First-principles data

amorphous InGaZnO$_{4}$, In atom (neighbours O at 2.08, 2.19, 2.21, 2.22 and 2.42 Å; nearest metal Zn at 2.95 Å; 2.14 Å from the defect) with the most spin in its sphere at an O vacancy (charge +1; the missing O was bonded to 1 In and 3 Zn; nearest metals Zn at 1.9 Å, Zn at 2.1 Å, In at 2.1 Å, Zn at 2.5 Å and Ga at 3.3 Å)
functional: r²SCAN
remark: not checked against measurements; a learned potential made the glass; it may ionize in a larger cell; this method's Ga and In couplings were 30 to 70% too small in two measured radicals; the isotropic part lacks core polarization; this form is never the stable one in HSE06
isotropic ¹¹⁵In HFCC: 2268 MHz
¹¹⁵In hyperfine coupling tensor principal component (smallest in magnitude): 2222 MHz
A$_{mid}$(¹¹⁵In) (hyperfine principal value of intermediate magnitude): 2225 MHz
A$_{max}$(¹¹⁵In) (hyperfine principal value of largest magnitude): 2356 MHz

amorphous In-Ga oxide (In:Ga = 1:2), In atom (neighbours O at 2.05, 2.09, 2.10, 2.13 and 2.54 Å; nearest metal Ga at 3.08 Å; 5.06 Å from the defect) at an O vacancy (charge +1; the missing O was bonded to 3 Ga; nearest metals Ga at 2.0 Å, Ga at 2.1 Å, Ga at 2.4 Å, Ga at 2.8 Å and Ga at 3.3 Å)
functional: r²SCAN
remark: not checked against measurements; a learned potential made the glass; this method's Ga and In couplings were 30 to 70% too small in two measured radicals; the isotropic part lacks core polarization; this form is never the stable one in HSE06
isotropic ¹¹⁵In HFCC: 254 MHz
¹¹⁵In hyperfine coupling tensor principal component (smallest in magnitude): 249 MHz
A$_{mid}$(¹¹⁵In) (hyperfine principal value of intermediate magnitude): 249 MHz
A$_{max}$(¹¹⁵In) (hyperfine principal value of largest magnitude): 264 MHz

In-Ga-Zn oxide (amorphous, 3:1:1 metal atomic ratio), In atom (neighbours O at 2.08, 2.08, 2.11, 2.28, 2.37 and 2.60 Å; nearest metal Zn at 3.09 Å; 4.84 Å from the defect) at an O vacancy (charge +1; the missing O was bonded to 2 In and 1 Ga; nearest metals Ga at 1.8 Å, In at 2.0 Å, In at 2.9 Å, In at 3.3 Å and Zn at 3.3 Å)
functional: LAK on r2SCAN geometries
remark: not checked against measurements; a learned potential made the glass; the isotropic part lacks core polarization; this form is never the stable one in HSE06
isotropic ¹¹⁵In HFCC: 120 MHz
¹¹⁵In hyperfine coupling tensor principal component (smallest in magnitude): 118 MHz
A$_{mid}$(¹¹⁵In) (hyperfine principal value of intermediate magnitude): 118 MHz
A$_{max}$(¹¹⁵In) (hyperfine principal value of largest magnitude): 123 MHz

amorphous In-Ga-O with In:Ga = 1:1, metal with the most spin at an O vacancy (charge +1)
functional: LAK on r2SCAN geometries
remark: not checked against measurements; a learned potential made the glass; the isotropic part lacks core polarization; such forms are almost never the stable ones; some sites may ionize in a larger cell
isotropic ¹¹⁵In hyperfine coupling (mean over 12 sites where that is In): 3603 MHz
Fermi-contact term of the ¹¹⁵In hyperfine interaction (lowest value among 12 sites where that atom is In): 1949 MHz
¹¹⁵In isotropic hyperfine parameter a$_{iso}$ (upper end of the range over 12 sites where that metal is In): 7858 MHz
scatter (1σ) of the isotropic ¹¹⁵In hyperfine coupling (over 12 sites where that is In): 2111 MHz

In-Ga-Zn oxide (amorphous, 2:1:2 metal atomic ratio), In atom (neighbours O at 2.04, 2.21, 2.23, 2.30 and 2.35 Å; H at 1.93 Å; nearest metal Ga at 3.00 Å; 1.93 Å from the defect) at an O vacancy holding one H (charge 0; as H on metal; the missing O was bonded to 3 In and 1 Ga; nearest metals Ga at 1.8 Å, In at 2.4 Å, In at 2.5 Å, In at 2.6 Å and Ga at 3.4 Å)
functional: HSE06 on r2SCAN geometries
remark: not checked against measurements; a learned potential made the glass; it may ionize in a larger cell; this method's Ga and In couplings were 30 to 70% too small in two measured radicals; the isotropic part lacks core polarization; this form is never the stable one in HSE06
isotropic ¹¹⁵In HFCC: 95.0 MHz
¹¹⁵In hyperfine coupling tensor principal component (smallest in magnitude): 87.0 MHz
A$_{mid}$(¹¹⁵In) (hyperfine principal value of intermediate magnitude): 88.0 MHz
A$_{max}$(¹¹⁵In) (hyperfine principal value of largest magnitude): 111 MHz

In-Ga-Zn oxide (amorphous, 2:3:1 metal atomic ratio), In atom (neighbours O at 2.07, 2.07, 2.16, 2.19 and 2.26 Å; nearest metal Ga at 3.02 Å; 2.3 Å from the defect) at an O vacancy (charge +1; the missing O was bonded to 1 In and 2 Ga; nearest metals Ga at 1.8 Å, In at 2.3 Å, Ga at 2.6 Å, Ga at 3.4 Å and Ga at 3.8 Å)
functional: HSE06 on r2SCAN geometries
remark: not checked against measurements; a learned potential made the glass; this method's Ga and In couplings were 30 to 70% too small in two measured radicals; the isotropic part lacks core polarization; this form is never the stable one in HSE06
isotropic ¹¹⁵In HFCC: 391 MHz
¹¹⁵In hyperfine coupling tensor principal component (smallest in magnitude): 378 MHz
A$_{mid}$(¹¹⁵In) (hyperfine principal value of intermediate magnitude): 379 MHz
A$_{max}$(¹¹⁵In) (hyperfine principal value of largest magnitude): 416 MHz

In-Ga-Zn oxide (amorphous, 4:2:3 metal atomic ratio), In atom (neighbours O at 2.02, 2.06, 2.07 and 2.19 Å; nearest metal In at 3.14 Å; 4.83 Å from the defect) at an O vacancy (charge +1; the missing O was bonded to 1 In, 1 Ga and 1 Zn; nearest metals In at 1.5 Å, Zn at 2.1 Å, Zn at 2.8 Å, Ga at 3.2 Å and Ga at 3.4 Å)
functional: LAK on r2SCAN geometries
remark: not checked against measurements; a learned potential made the glass; the isotropic part lacks core polarization; this form is never the stable one in HSE06
isotropic ¹¹⁵In HFCC: 111 MHz
¹¹⁵In hyperfine coupling tensor principal component (smallest in magnitude): 107 MHz
A$_{mid}$(¹¹⁵In) (hyperfine principal value of intermediate magnitude): 107 MHz
A$_{max}$(¹¹⁵In) (hyperfine principal value of largest magnitude): 119 MHz